Calculated properties

At the GGA-PBE level, Pd3Ni5Si8 (Pm) (+1.5% biaxial strain in the (010) plane) shows a volume of 13.4 Å³/atom.